[MACE-MPA-0 (machine-learned potential)] Ag1 Cd1 Cu1 Sn1 Te4 in I-4: G_VRH = 12.46 GPa, Hill-averaged Young's modulus = 33.65 GPa, single-crystal elastic constant C11 = 47.87 GPa, single-crystal elastic constant C12 = 34.21 GPa, single-crystal elastic constant C13 = 32.15 GPa, single-crystal elastic constant C33 = 45.17 GPa
[r²SCAN] Cu1 Ga1 Hf2 in Fm-3m: total EPC strength λ = 0.194, mean free path of electrons at 300 K = 8.268 nm
[GGA-PBEsol] Y2CoPtB in P4/mmm: frequency of the lowest Γ-point optical mode (negative values denote imaginary frequencies) = -32.05 cm-1
[HISS] HfTa3Pd2Sb6 in Fmm2: calculated VBM–CBM gap = 0.00 eV